DFT results

Within RPBE, Al substituting for Sc at the coincidence interface of Al3Sc(111) with Si-terminated 3C-SiC(111) (1.16 nm² per antisite atom, 4:13 surface unit cells, rotation angle 13.9°, misfit strains of 4.1% and 4.1% taken up by SiC) (remark: the same calculation in r2SCAN missed its lab check; an idealized interface, with no sites tried inside the SiC; the conductor would break within itself first) is found to have a work-of-separation change per antisite atom, Rice–Wang, Al3Sc fracture surface (embrittling if negative) of 0.36 eV.
Within DFT (PBEsol), substitutional Co on Si sites at the CoSi(001)/TiN(111) interface (B20 CoSi, Ti-terminated TiN) (1.15 nm² per antisite atom, 6:15 surface unit cells, rotation angle 0°, misfit strains of 1.5% and -2.4% taken up by TiN) (remark: the same calculation in r2SCAN missed its lab check; an idealized interface, with no sites tried inside the TiN; the interface was relaxed in a higher electronic state; the conductor would break within itself first) is found to have a work-of-separation change per antisite atom, Rice–Wang, CoSi fracture surface (embrittling if negative) of 0.61 eV.
W-for-Si substitution at the CSL interface of tetragonal WSi2(110) and TiN(111) (Ti-terminated) (0.71 nm² per antisite atom, 4:9 surface unit cells, rotation angle 0.2°, misfit strains of 1.2% and 0.4% taken up by TiN) was studied in r2SCAN meta-GGA (remark: this method missed its lab check; an idealized interface, with no sites tried inside the TiN; the conductor would break within itself first), where its work-of-separation change per antisite atom, Rice–Wang, TiN fracture surface (embrittling if negative) equals 2.61 eV and its ΔW_sep per area (antisite on the TiN fracture surface) equals 0.59 J m-2.
Within RPBE, Si substituting for Mo at the coincidence interface of tetragonal MoSi2(110) with TiN(001) (1.06 nm² per antisite atom, 6:12 surface unit cells, rotation angle 1.7°, misfit strains of 2.7% and -3.8% taken up by TiN) (remark: the same calculation in r2SCAN missed its lab check; an idealized interface, with no sites tried inside the TiN) is found to have a work-of-separation change per antisite atom, Rice–Wang, MoSi2 fracture surface (embrittling if negative) of -0.98 eV.
Ti-for-Si substitution at the (131) twin interface in TiSi2 with the C54 structure (one antisite atom per 0.73 nm², with a the shortest axis and c the longest) was studied in DFT (PBEsol) (remark: not checked against measurements), where its Rice-Wang embrittlement energy per antisite atom, negative if embrittling, antisite atom at the most stable site of either fracture surface equals 0.01 eV.
Mo substituting for Si at the coincidence interface of tetragonal MoSi2(110) with Ru(0001) (antisite density one per 1.24 nm², 7:19 coincidence cell, 4.2° rotation, Ru strained by 1.6% and 1.3%) was studied in RPBE (remark: the same calculation in r2SCAN missed its lab check; an idealized interface, with no sites tried inside the Ru; the conductor would break within itself first), where its Rice–Wang ΔW_sep per antisite atom, antisite on the Ru fracture surface, negative means embrittling equals 1.30 eV.
Si substituting for W at the coincidence interface of tetragonal WSi2(110) with Si-terminated 3C-SiC(111) (0.71 nm² per antisite atom, 4:9 surface unit cells, rotation angle 0.2°, misfit strains of -1.7% and -2.5% taken up by SiC) was studied in RPBE (remark: the same calculation in r2SCAN missed its lab check; an idealized interface, with no sites tried inside the SiC), where its work-of-separation change per antisite atom, Rice–Wang, WSi2 fracture surface (embrittling if negative) equals -1.59 eV.
Within DFT (PBEsol), Si substituting for Co at the coincidence interface of B20 CoSi(001) with Ta-terminated WC-type TaN(0001) (one antisite atom per 1.54 nm², matched at 8:21 surface cells, rotated by 0°, TaN strained by -0.5% and -1.5%) (remark: the same calculation in r2SCAN missed its lab check; an idealized interface, with no sites tried inside the TaN; the interface was relaxed in a higher electronic state; the conductor would break within itself first) is found to have a work-of-separation change per antisite atom, Rice–Wang, TaN fracture surface (embrittling if negative) of -0.62 eV.